Simulation summary

When tetragonal As1 B4 P3 (I-42m, tetragonal) (-2% uniaxial strain along [001]) is calculated with PBEsol, the V/N is 12 Å3/atom.
When monoclinic C1 Cl3 F3 Ge1 (C2/m, monoclinic) is calculated with HSE06+D3 (remark: doubtful), the hole effective mass m_h* harmonically averaged over directions is 4.561 m0.